Calculated properties

VNbO₄ [P2/c]
functional: PBEsol0
calculated width of the largest electronic gap close to E_F: 2.999 eV
calculated E_gap (HOMO-LUMO): 2.999 eV
largest local spin magnetic moment μ_spin: 1.623 Bohr magnetons

CaZnSn(101̄0) surface [P6₃mc], 16.0 Å film
functional: DFT (r2SCAN)
γ_surf: 1.25 J m-2

Nb₄InB₂P(112̄0) surface [P6̄m2], 8.2 Å film
functional: DFT (r2SCAN)
γ_surf: 2.73 J m-2

ordered In₀.₅Ga₀.₅N [Amm2], neutral antisite In on the Ga sublattice (In_Ga) (site 1 of 2), 32-atom cell, from the pure elements
functional: DFT (r2SCAN)
defect formation enthalpy ΔH_f: 1.13 eV

AuSb2S2 [P21/m], sheet, 1 layer
functional: r2SCAN+SOC
remark: doubtful: it includes the strain energy of another functional's geometry
formation energy per atom: -0.08 eV/atom

Ti₂Ni₂Ag [P4/mbm], Zr replacing Ti (Zr_Ti), 1 in 12
functional: DFT (PBEsol)
substitutional energy: -0.05 eV

RbAgO₂ [Cmcm]
functional: SCAN
volume: 20.9 Å^3/atom

Ir₂Si(001) surface [Pnma], 11.5 Å film
functional: DFT-LDA
remark: doubtful: it includes the strain energy of another functional's geometry
γ_surf: 2.49 J m-2